In12Sn3Bi (P4/mmm) by DFT (r2SCAN) -> density of states at the Fermi level 0.45 per eV per atom
K₂HgSn (Cmcm) by DFT (r2SCAN) -> me*[001] 0.49 m_e, electron m* (∥ a) 0.51 m_e, me*[010] 1.4 m_e
Ti₂Rh₅Ir (Pbam) by DFT (r2SCAN) -> shortest Rh–Ir bond length 2.70 angstrom, nearest-neighbour Rh–Rh distance 2.70 angstrom, shortest Ti–Rh bond length 2.70 angstrom
Ru₂NbGa (P4/mmm) by DFT (r2SCAN) -> ε2 at 0.5 eV excluding the intraband (Drude) term 20, ε2 at 0.75 eV excluding the intraband (Drude) term 12, ε2 at 1 eV excluding the intraband (Drude) term 13, ε2 at 1.25 eV excluding the intraband (Drude) term 18, ε2 at 1.5 eV excluding the intraband (Drude) term 24, ε2 at 2 eV excluding the intraband (Drude) term 31
Nb₄W₃Mo (Pmmm) by DFT (r2SCAN) -> lightness (L*) 78, color coordinate a* 2, b* -1, C* 2
PdTeO₃ (P2₁/m) by r2SCAN+rVV10 -> stiffness matrix element C46 -12.7 GPa
Rb3CaMn2F9 (P-3m1) by r2SCAN+U -> Mn NQCC (absolute value) 0.894 MHz, highest ν_NQR(Mn) 0.268 MHz
Ba₂MgGa₇ (P4̄m2) by DFT (r2SCAN) -> nearest-neighbour Ga–Ga distance 2.62 angstrom, shortest Mg–Ga bond length 2.74 angstrom, shortest Ba–Ga bond length 3.46 angstrom